DFT results

According to r2SCAN+rVV10 shifted to the HSE06 gap, GeF2 (germanium difluoride) (space group C2/c) has a direct absorption edge (α = 1 μm⁻¹) of 5.46 eV, a computed absorption threshold measured from the band-gap energy of 0.46 eV, a direct absorption edge (α = 10 μm⁻¹) of 5.64 eV, a direct absorption coefficient at 589 nm of 0.00 per μm and a limiting efficiency of a 0.5-micrometre-thick solar cell based on the direct absorption spectrum of 0.0 %.

According to r2SCAN, Ca2Ag3InGa4 (space group P-4m2) has an Ag–Ga nearest-neighbor distance of 2.52 Å, an In–Ga nearest-neighbor distance of 2.73 Å and a Ca–Ga nearest-neighbor distance of 3.27 Å.

At the r2SCAN level, BaAg5In (space group I-4m2) shows a real part of the dielectric function at 633 nm of -13 and an imaginary permittivity ε″ at 633 nm of 11.

At the r2SCAN+U level, Ba2Eu3Cu2Mn2O12 (space group I4/mmm) shows a magnetic moment per atom of 0.02 μB/atom.

According to r2SCAN, RbVOF4 (space group P2_1/c) has a mean net atomic charge of Rb from Bader analysis of 0.94 e, a mean net atomic charge of V from Bader analysis of 2.46 e, a mean net atomic charge of O from Bader analysis of -0.72 e and a mean net atomic charge of F from Bader analysis of -0.67 e.

According to r2SCAN, YZn2In2 (space group I4/mmm) has a bare intraband plasma frequency ħω_p of 4.65 eV, a lowest bare plasma energy over all polarisations of 3.67 eV, a ħω of the lowest plasmon of 12.48 eV, a solar absorptance of an opaque sample of 40 %, a visible light transmittance of a 10 nm film of 15 % and a hyperbolic spectral bandwidth Δ(ħω) of 0.00 eV.

At the r2SCAN level, TaCoRh2 (space group P4/mmm) shows a computed bandgap of 0.00 eV.

According to r2SCAN, HgPu2F7 (space group Cmmm) has a formation energy of -3.49 eV/atom.

According to r2SCAN, Ti4VRh3 (space group I4/mmm) has a hyperbolic spectral bandwidth Δ(ħω) of 0.00 eV and an average interband ε₂ between 800 and 2500 nm of 57.

According to r2SCAN+rVV10, CsRb2AlBi2 (space group Ibam) has an energy offset between the first and second valence bands of 0.12 eV.

According to r2SCAN, BiGaO3 (space group P2_1/c) has an electron effective mass along [100] of 0.94 m₀, an electron effective mass along the b axis of 1.8 m₀ and a conduction-band effective mass normal to the (001) plane of 2.4 m₀.

At the r2SCAN level, NaAcCd2O4 (space group I4/mmm) shows a principal component of the electric field gradient at the actinium site of 13.2 ×10²¹ V/m² and an EFG asymmetry parameter η at the Ac site of 0.00.